1. Ru₆Al₅P (space group Immm), (001) facet, 6.3 Å film: HSE (remark: doubtful: it includes the strain energy of another functional's geometry) E_surf 2.5 J m⁻²
2. SrGeSe₃ (space group C2/m), (001) facet, 9.4 Å film: r²SCAN E_surf 0.2 J m⁻²